Simulation summary

MgPd2Zn (P4/mmm) / GGA-PBEsol / resistivity of a square wire of width 8 nm at 300 K: 12.8 micro-ohm cm
Tl3SrCl5 (Cm) / HSE06 / calculated direct gap Eg^dir: 3.95 eV
RbI2 (P-1) / r²SCAN / ρ: 3.88 g/cm^3 / formation energy with respect to competing phases: 46 meV/atom / atomisation energy per atom: 2.22 eV per atom
Ti3ReB6 (Amm2) / PBEsol, Reuss's bound at 300 K / Reuss lower bound on the bulk modulus at T = 300 K from GGA-PBEsol: 273 GPa
3R-copper scandium oxide / a symmetry test for piezoelectricity / max. harvester FoM e31,f²/ε: 0.0 GPa / hydrostatic piezoelectric charge coefficient: 0.0 pC/N / maximum shear piezoelectric coefficient: 0.0 pC/N / max. thickness-shear k²: 0.0 %
Tl2SBr6 (Fm-3m) / r²SCAN+rVV10 with independent particles and r²SCAN+rVV10's gap / electronic contribution to the relative permittivity at the independent-particle level: 8.20 / difference in optical absorption threshold between polarizations: 0.00 eV
AgAl2AsSe2 (I-4m2) / r²SCAN+rVV10 / formation energy: -0.7 eV per atom
rock-salt ScN (Fm-3m) / r²SCAN / formation energy: -2.2 eV per atom [observed: formation enthalpy -284.5 kJ/mol (single crystal, 298 K)]
Zr2Ni3Pt3 (P-6m2) / r²SCAN / formation energy: -0.8 eV per atom
zircon-type yttrium arsenate / a calculation of effective masses (r²SCAN on HSE06's structure, without spin-orbit coupling) / energy separation between the VBM and the opposite-spin valence band edge: 0.00 eV
LuZn3 (Pnma) / r²SCAN / volume per atom: 17 Å3/atom
bastnäsite-(Y) (yttrium fluorocarbonate) / G0W0 from r²SCAN / smallest direct energy gap from single-shot GW with r²SCAN orbitals and eigenvalues: 8.12 eV / difference between the direct and fundamental band gaps (G0W0 from r2SCAN): 0.02 eV
ThMn2SiC (Cmcm) / r²SCAN / magnetization M: 0.0 Bohr magnetons per atom
LiGa2SbSe2 (I-4m2) / HSE06 / calculated Eg: 0.9 eV
HfS2 (Fd-3m) / r²SCAN+rVV10 / volume per atom: 23 Å3/atom
Pb3Zn17S17 (P3m1) / r²SCAN / ρ: 4.90 g/cm^3 / formation energy with respect to competing phases: 27 meV/atom / atomisation energy per atom: 3.14 eV per atom / density of states at the Fermi level: 0.04 per eV per atom